{"formula": "octafluorocyclobutane adsorbed on GaN(0001), with OH on three in four of the top Ga atoms and H2O on the rest", "case": "molecular adsorbate, areal density 0.95 nm⁻²", "xc": "r2SCAN+rVV10", "remark": "the slab has an unscreened polarization field; the surface is metastable, as it has a lower form", "deformation energy of the surface [eV]": 0.01, "deformation energy of the adsorbate [eV]": 0.01, "interaction energy of the deformed adsorbate and surface [eV]": -0.43, "nonlocal dispersion term of the adsorption energy [eV]": -0.27}